crystal  space group  functional  result
Ac1 B2 Br1 O4  No. 2  r2SCAN  electric field gradient V_zz at Ac -20.7 ×10²¹ V/m²; asymmetry parameter of the electric field gradient at Ac 0.46; electric field gradient V_zz at Br -7.48 ×10²¹ V/m²; asymmetry parameter of the electric field gradient at Br 0.78; Br NQCC (absolute value) 55.9 MHz; highest nuclear quadrupole resonance frequency of bromine 30.6 MHz
TiTa8W2  C2/m  r2SCAN  electric field gradient V_zz at Ti -0.39 ×10²¹ V/m²; asymmetry parameter of the electric field gradient at Ti 0.70; Ti NQCC (absolute value) 2.30 MHz; highest nuclear quadrupole resonance frequency of titanium 0.468 MHz; electric field gradient V_zz at W -2.77 ×10²¹ V/m²; asymmetry parameter of the electric field gradient at W 0.04